Simulation summary

| Compound | Symmetry | Theory | Result |
|---|---|---|---|
| Ca₂MnWN₄ | Pmn2₁, #31 | r2SCAN | average manganese spin moment with its induced spin polarisation included 4.9 μB |
| CsUOsO₆ | Imma, #74 | r2SCAN | average osmium spin moment with its induced spin polarisation included 2.26 μB |
| Nb₂CrMn₃ | R-3m, #166 | r2SCAN | average chromium spin moment with its induced spin polarisation included 1.34 μB; average manganese spin moment with its induced spin polarisation included 1.99 μB |
| Tl₂FePd₃S₆ | P-3m1, #164 | r2SCAN | average iron spin moment with its induced spin polarisation included 2 μB |
| La₂CoAuN | P4/mmm, #123 | r2SCAN | average cobalt spin moment with its induced spin polarisation included 1.35 μB |
| gadolinium oxynitrate | Aem2, #39 | r2SCAN+rVV10 | average gadolinium spin moment with its induced spin polarisation included 7 μB |
| NaY₂IrO₆ | P2₁/c, #14 | r2SCAN | average iridium spin moment with its induced spin polarisation included 2 μB |
| Y₁₂Ni₆Ge | Im-3, #204 | r2SCAN | average nickel spin moment with its induced spin polarisation included 0.26 μB |
| MnTiO4 | P2/c | r2SCAN+U | average manganese spin moment with its induced spin polarisation included 3 μB |
| TiW₂ | P-3m1, #164 | r2SCAN | average titanium spin moment with its induced spin polarisation included 0.43 μB |
| Sr2MgPtO6 | R-3 | r2SCAN | average platinum spin moment with its induced spin polarisation included 1.98 μB |
| NbRu₄Sn₃ | I4/mmm, #139 | r2SCAN | average ruthenium spin moment with its induced spin polarisation included 0.23 μB |
| LiNiF₄ | P2₁/c, #14 | r2SCAN+U | average nickel spin moment with its induced spin polarisation included 1 μB |
| C₁₀H₂₂MnN₄O₁₆P₄ | P-1, #2 | r2SCAN+U+rVV10 | average manganese spin moment with its induced spin polarisation included 5 μB |
| NiMn₂O₆ | P-31m, #162 | r2SCAN | average nickel spin moment with its induced spin polarisation included 2.59 μB; average manganese spin moment with its induced spin polarisation included 2.29 μB |
| FeAuF6 | R-3 | r2SCAN+U | average iron spin moment with its induced spin polarisation included 5 μB; average gold spin moment with its induced spin polarisation included 2 μB |
| CaRhTeO6 | P312 | r2SCAN | average rhodium spin moment with its induced spin polarisation included 1 μB |
| C₅H₆CoO₄ | P2/c, #13 | r2SCAN+rVV10 | average cobalt spin moment with its induced spin polarisation included 3 μB |
| KPbMnCl₅ | C2/c, #15 | r2SCAN+U+rVV10 | average manganese spin moment with its induced spin polarisation included 5 μB |
| Ba3MnSb2O9 | P-3m1 | r2SCAN+U | average manganese spin moment with its induced spin polarisation included 5 μB |
| CaFeP2O7 | P-1 | r2SCAN+U | average iron spin moment with its induced spin polarisation included 4 μB |
| Sr₈Cr₃RuO₁₆ | I422, #97 | r2SCAN | average ruthenium spin moment with its induced spin polarisation included 2.58 μB |
| Pt₃IrO₈ | P6₃mc, #186 | r2SCAN | average iridium spin moment with its induced spin polarisation included 1 μB |
| La4Mg3Fe | P4/mmm | r2SCAN | average iron spin moment with its induced spin polarisation included 2.09 μB |